First-principles data

We ran r²SCAN+D3(BJ) on Hf₂SnS₄Se₂ (space group #8) (remark: doubtful) and found that its electron effective mass is 0.66 m_e.
We ran r2SCAN on Sr₃PtGa₃Ge₂ (space group #189) and found that its elastic constant C44 is 51.97 GPa, its Poisson's ratio (Hill average) is 0.270, its longitudinal speed of sound in a polycrystal is 3.885 km/s, its transverse speed of sound in a polycrystal is 2.180 km/s and its elastic Debye temperature is 254.7 K.
When Ti₂NbMo₃ (space group #38) is calculated with PBEsol, the lowest optical phonon at the zone centre (negative if imaginary) is 125.2 cm⁻¹.
When In₆PAs₅ (space group #146) is calculated with GFN1-xTB (tight binding), the volume is 27.8 Å³/atom.